compound  case  theory  minimum bond distance r_min(F–Zr) [Å]  longest F–Zr bond [Å]
monoclinic ZrO2(001) after fluorination, with 7.5 F atoms/nm² in bridge sites  surface F atom (bonded to 2 Zr; 0.6 Å below the surface's top heavy atom; one of 4 alike)  r²SCAN+rVV10  2.14  2.15